monoclinic La-Pt-In compound La3Pt4In7 (C2/m, #12), gap: HSE06, wavelength: 193, period: 100, width: 30, height: 150 by Meep, on r2SCAN -> polarization contrast ratio of the wire grid at a wavelength of 193 nm 14.9 dB, wire-grid pass-axis transmission (193 nm) 27 %
monoclinic Ni3Se4O10Cl2 (C2/m, #12), gap: own, wavelength: 193, period: 100, width: 30, height: 150 by Meep, on r2SCAN+U -> polarization contrast ratio of the wire grid at a wavelength of 193 nm 23.4 dB, wire-grid pass-axis transmission (193 nm) 34 %